First-principles data

LDA predicts that VFeCoGa (space group F$\bar{4}$3m, cubic) has a net magnetization of 0.19 μB per atom.
LDA gives VS$_2$ (space group R$\bar{3}$m, rhombohedral) ((0001) plane strained biaxially by +1.6%) a net magnetization of 0.00 μB per atom.
PBEsol predicts that SrMn$_2$Bi$_2$ (space group P$\bar{3}$m1, trigonal) (remark: not the ground state) has a net magnetization of 1.74 μB per atom.
HSE06 predicts that Co$_4$HfV$_3$ (space group Im$\bar{3}$m, cubic) has a net magnetization of 0.93 μB per atom.
PBEsol+SOC predicts that HfV$_2$S$_3$Se$_3$ (space group P3m1, trigonal) (with the lattice vectors of HfSn$_2$S$_3$Se$_3$) has a net magnetization of 0.25 μB per atom.
PBEsol predicts that rutile VO$_2$ has a net magnetization of 0.33 μB per atom.
PBEsol gives Cu$_2$SiO$_4$ (space group I$\bar{4}$2d, tetragonal) ((001) plane strained biaxially by +0.8%) a net magnetization of 0.15 μB per atom.
HSE06 gives YTiCu$_2$ (space group P4/mmm, tetragonal) (with the lattice vectors of YTiRu$_2$) a net magnetization of 0.32 μB per atom.
HSE06 predicts that NbMnRuIr (space group F$\bar{4}$3m, cubic) has a net magnetization of 1.24 μB per atom.
PBEsol gives MnCoZn$_4$ (space group P4/mmm, tetragonal) ([100] axis strained uniaxially by -1%) a net magnetization of 0.42 μB per atom.
r²SCAN gives Ba2MnZn2As2O2 (space group I4/mmm) a net magnetization of 0.54 μB per atom.
MS-B86bl gives Pd$_3$FeAg$_2$ (space group P4/mmm, tetragonal) a net magnetization of 0.65 μB per atom.
PBEsol predicts that CoPt$_2$Cu (space group Pmmm, orthorhombic) has a net magnetization of 0.66 μB per atom.
r²SCAN+D3(BJ) predicts that VClBr$_3$ (space group Pmn2$_1$, orthorhombic) (P = 4 GPa) has a net magnetization of 0.20 μB per atom.
r²SCAN predicts that LaPdMnGe$_2$ (space group F222, orthorhombic) has a net magnetization of 0.83 μB per atom.
HISS gives beta-Co2As2O7 (space group C2/m) a net magnetization of 0.55 μB per atom.